Task: estimate the DFT (r2SCAN) result for GeTe (R3m, no. 160) (polar rhombohedral structure, in compression along [10-10], other stresses relaxed) (remark: past the first instability in r2SCAN).
Answer: d_min(Ge–Te) at peak stress (neighbor pairs of the unstrained lattice) 2.64 angstrom and maximum Ge–Te bond length at peak stress (bonds as defined in the unstrained crystal) 3.90 angstrom